MgY₃O in Pm3̄m by r²SCAN (remark: doubtful) -> density of states within about 0.2 eV of the Fermi level 0.448 states/eV per atom
hcp Al in P63/mmc by vdW-DF3-opt1 -> density of states within about 0.2 eV of the Fermi level 0.412 states/eV per atom, mean Fermi velocity 15.37 10⁵ m/s
Ba₃Y in P4/mmm by HSE06 -> density of states within about 0.2 eV of the Fermi level 1.174 states/eV per atom
VWIrNi in Pmmm by r2SCAN+rVV10 -> density of states within about 0.2 eV of the Fermi level 0.531 states/eV per atom, mean Fermi velocity 4.962 10⁵ m/s, Drude plasma energy (mean over directions) 5.685 eV, resistivity times mean free path, ρλ (mean over directions) 9.005 10⁻¹⁶ Ω m²
W₂TiSiC₄ in P3m1, +2% biaxial strain in the (0001) plane by PBEsol -> density of states within about 0.2 eV of the Fermi level 0.468 states/eV per atom, energy relative to the unstrained cell 8.848 meV/atom, mean in-plane stress, positive in tension 5.749 GPa
TiNiAl₂ in Cmcm by N12 -> density of states within about 0.2 eV of the Fermi level 0.635 states/eV per atom
TiNbSe₄ in P2/m by LDA -> density of states within about 0.2 eV of the Fermi level 0.527 states/eV per atom
MgY2Ag in P4/mmm by PBEsol -> density of states within about 0.2 eV of the Fermi level 0.989 states/eV per atom, mean Fermi velocity 2.509 10⁵ m/s, shear modulus (Hill average) 27.64 GPa, Young's modulus (Hill average) 70.97 GPa, elastic constant C11 81.44 GPa, elastic constant C12 49.97 GPa
Re₃N in P6̄m2 by r2SCAN+SOC -> density of states within about 0.2 eV of the Fermi level 0.441 states/eV per atom, mean Fermi velocity 5.825 10⁵ m/s
BaPdSbO6 in P312 by PBEsol -> density of states within about 0.2 eV of the Fermi level 0.843 states/eV per atom, shear modulus (Hill average) 34.98 GPa, Young's modulus (Hill average) 93.20 GPa, elastic constant C11 177.7 GPa, elastic constant C12 96.73 GPa, elastic constant C13 56.68 GPa
HfV₂Al₄ in I4/mmm by rSCAN -> density of states within about 0.2 eV of the Fermi level 0.453 states/eV per atom
Zr₃In in P6₃/mmc by AM05 -> density of states within about 0.2 eV of the Fermi level 0.958 states/eV per atom